HISS gives the (0 1 0) orthorhombic Au₆Sn₃Bi surface in #36 (10.8 Å thick film) a WF of 4.5 eV.

rev-vdW-DF2 gives a (110) film of Y2CuGa (about 7 Å thick, with Au for the outermost Ga) a WF of 3.6 eV.

r2SCAN+rVV10 gives the (1 1 0) tetragonal Ru₂RhPt surface in #99 (7.6 Å thick film) a WF of 5.2 eV.

WC gives the (0 0 1) monoclinic Mg₂Pd₂Ga₃ surface in #12 (18.6 Å thick film) a WF of 4.1 eV.